DFT results

r²SCAN+rVV10 predicts that one Sb atom on free-standing pristine monolayer 1T-TiS2 (at the transition state for passing through) (remark: the spin state depends on the k-mesh) has a local magnetic moment on the Sb atom from Hirshfeld partitioning of 0.00 μB and a total magnetic moment of 0 μB. r²SCAN+rVV10 gives Sb single atom + V_S(top) + V_S(bottom), nearest pair, in free-standing 1T-HfS₂ monolayer (where it lands) (remark: the spin state depends on the k-mesh) a local magnetic moment on the Sb atom from Hirshfeld partitioning of 0.00 μB and a total magnetic moment of 1 μB.